Calculated properties

We ran r2SCAN+rVV10 with HSE06 band edges on Fd-3m LuIr2(100) on P4/nmm Ba2OTe(001) (remark: this method failed a lab check: a barrier's change between two metals on one substrate) and found that its Schottky barrier Φ$_n$ is 0.471 eV and its Schottky barrier Φ$_p$ is 1.94 eV. We ran r2SCAN+rVV10 with HSE06 band edges on Fm-3m Au(110) on C2/c PrNbO4(010), fit 3 (remark: this method failed a lab check: a barrier's change between two metals on one substrate; 4f levels left out) and found that its Schottky barrier Φ$_n$ is 1.60 eV and its Schottky barrier Φ$_p$ is 3.64 eV.